Task: estimate the DFT-r2SCAN result for HfScAu8Zn2 in P-1 (pressurized to 3 GPa) (remark: without LO-TO splitting).
Answer: top zone-centre optical mode 240 cm^-1